DFT results

| compound | space group | method | remark | energy of mixing ΔE_mix (reference states: AuAg2In4 and AuCu2In4, both in space group C2/m) [meV per atom] |
|---|---|---|---|---|
| In8Ag3CuAu2 | P1 | HSE | doubtful: it includes the strain energy of another functional's geometry | 5.623 |